According to PBE, rhombohedral Li14Si5 (R3m) has an average volume per atom of 14.3 Å^3/atom.